Calculated properties

Co3CuAl4 (110) surface (#10), slab thickness = 11.5 Å
functional: HSE06
density of states within about 0.2 eV of the Fermi level: 0.280 states/eV per atom

PtAu2Cu3 (#12), neutral copper-on-platinum antisite, 36-atom supercell, referenced to the pure elements
functional: SOGGA
remark: doubtful: it includes the strain energy of another functional's geometry
formation energy: 0.4 eV

NbPtS4 (#164), bromine incorporated on the sulfur sublattice (next to 3 Nb), sublattice concentration 1/16
functional: OFR2
density of states within about 0.4 eV of the Fermi level: 0.325 states/eV per atom

CaNi4AsP2 (P4/mmm), neutral As-on-P antisite, 32-atom cell
functional: PBEsol
density of states within about 0.4 eV of the Fermi level: 0.623 states/eV per atom

NaLi2CrO4 (100) surface (#121), slab thickness = 5.0 Å
functional: r²SCAN
surface energy: 0.7 J/m²

SnZnSeTe (#186)
functional: r²SCAN+rVV10
calculated band gap: 0.7 eV

rutile VO2 (101) surface, slab thickness = 9.5 Å
functional: WC
magnetic moment: 0.3 μB per atom

Y3Co3In (#63)
functional: PBEsol+DMFT
largest lasting moment of a d shell in the paramagnet: 0.340 μB
largest instantaneous moment of a d shell: 1.490 μB